DFT results

* Zn2TlY3 (space group P-3m1, #164): LDA average DOS within approximately ±0.4 eV of the Fermi level 0.802 states/eV per atom, mixing enthalpy with respect to Pm-3m YTl and Pm-3m YZn 9.288 meV per atom
* LuRbTe2 (space group R-3m, #166): PBEsol directionally averaged long-wavelength refractive index 2.635